Within DFT (r2SCAN), La2Sc2O4SeS in #38 (remark: doubtful: the cell and its end members may not have kept one structure) is found to have a LaScO2Se–LaScO2S mixing energy (Cmcm endmembers as reference) of 2.669 meV per atom.